Simulation summary

Crystal	Symmetry	Functional	Remark	Highest Γ-point phonon frequency [cm^-1]
Y2Hf2O7 pyrochlore	-	DFT (r2SCAN)	without LO-TO splitting	800
F1 O2 V1	Cmc2_1	r2SCAN+U	without LO-TO splitting	1115
Ge3 Ni2 O8	C2/m	r2SCAN+U	without LO-TO splitting	768
Cl3 I3 Zn2	C2	r2SCANh	without LO-TO splitting	300
S1 Te2 Zn3	P2_1	r2SCANh	without LO-TO splitting	301
F5 Fe1 In1	C2/c	r2SCAN+U	without LO-TO splitting	576
Fe2VAl	Fm-3m	DFT (r2SCAN)	without LO-TO splitting	394
LuY(BO3)2	R-3	r2SCAN0	without LO-TO splitting	1286
O9 Pb3 W2	R-3m	r2SCANh	without LO-TO splitting	901
K4TaNb3O8F8	P2/c	r2SCANh	without LO-TO splitting	896
HfTi2GeO8	C2	DFT (r2SCAN)	without LO-TO splitting	830
HfW2O8	P213	DFT (r2SCAN)	without LO-TO splitting	1042